Computed values

[PW91] RbScCuN2 in P-4m2, +1.8% shear strain between [100] and [001]: net magnetic moment = 0.00 μB/atom
[DFT (LDA)] MnCoF2Cl2 in Cmmm: net magnetic moment = 0.33 μB/atom